- LaPd2Si2 (I4/mmm): r2SCAN meta-GGA phonon-limited resistivity at 300 K 17.0 μΩ cm